compound, space group, system, functional, result, experiment
Sr2TeF2, I4/mmm, -, hybrid DFT (HSE06), theoretical least direct gap 3.47 eV, -
MgBeSe2, "I-42d, tetragonal", -, derived from diffusion Monte Carlo on cohesion (with LDA's fixed nodes) and from the RPA on formation and cohesion (on r2SCAN's orbitals), shortfall of the RPA's cohesive energy 0.16 eV per atom, -
MnWO4, P2/c, (010) surface, DFT (r2SCAN), surface energy 0.53 J/m², -
calcium metagermanate wollastonite, -, -, DFT (r2SCAN), density 3.69 g/cm³; energy above competing phases 12 meV/atom; cohesive energy 5.42 eV/atom, density 3.75 g/cm³ (wollastonite type)
antiperovskite Mg3SbN, -, (100) surface plane, r2SCAN+rVV10, ionization potential 4.85 eV, -
Sc5Co, C2/m, (100) surface, DFT (r2SCAN), work function 3.23 eV, -
Cs6Na2MnW6O24·12H2O, "R-3m, rhombohedral", -, r2SCAN+U+rVV10, formation energy -1.70 eV per atom, -
Ba2Mg3H10, "C2/m, monoclinic", -, "diffusion Monte Carlo on cohesion (with LDA's fixed nodes, against r2SCAN)", correction by diffusion Monte Carlo to the cohesive energy -0.06 eV per atom, -
NaTlO2, "R-3m, rhombohedral", -, the RPA on the volume (on PBEsol's orbitals), volume by the RPA 13.44 Å³ per atom, -
AlSiCN, "Pmn21, orthorhombic", -, DFT (r2SCAN), shear modulus 160 GPa; Young's modulus 386 GPa, -
γ-lithium iron(III) oxide, -, -, DFT (r2SCAN), density 4.43 g/cm³; energy above competing phases 24 meV/atom; cohesive energy 4.89 eV/atom, "LiFeO2 (cubic, Fm-3m): density 4.368 g/cm³ (single crystal)"
C15 RbBi2, -, (331) surface plane, DFT (r2SCAN), surface energy 0.21 J/m², -
CdGaSbTe, R3m, -, hybrid DFT (HSE06), theoretical least direct gap 0.60 eV, -
Cd3BeTe4, "P-43m, cubic", -, r2SCAN+rVV10, volume 31.2 Å³ per atom, -
ScCoGa4, "Cmcm, orthorhombic", "double counting: fixed, bands: r2scan, kelvin: 600", "r2SCAN+DMFT at 600 K with a fixed double counting, paramagnetic", paramagnet's gap by DMFT 0.0 eV; mass enhancement by DMFT 1.14, -
La2RhSi3, "P6/mmm, hexagonal", -, DFT (r2SCAN), volume 21.7 Å³ per atom, -